compound & system & method & remark & result \\
\hline
In-Ga-O in the amorphous phase (In:Ga at. ratio 1:1) & O atom (bonded to 1 In and 2 Ga; 2.60 Å from the defect) at interstitial H (charge -1; as H on metal; nearest metals In at 1.8 Å, In at 2.1 Å, In at 3.1 Å, Ga at 3.3 Å and Ga at 3.3 Å) & HSE06 on r²SCAN geometries & such values missed their lab check; a learned potential made the glass; usually not the lowest form at this charge; includes a lasting rearrangement of the glass & ¹⁷O quadrupole coupling constant (C_Q) 5.51 MHz \\
clean TiN(100) & Cl atom (in Cl3Si; bonded to Si; one of 2 alike) of the adsorbed product of the step Si2Cl6 → SiCl3* + SiCl3* (SiCl3 = trichlorosilyl), θ = 0.86 nm⁻² & RPBE ΔSCF on r²SCAN+rVV10 geometries & not checked against measurements; the product may have lower forms; a charge-transfer final state, so the main line may lie higher & Cl 2p3/2 binding energy shift relative to Cl bonded to Si in gas-phase Si$_{2}$Cl$_{6}$ (work function of the adsorbate-free surface added) -3.89 eV \\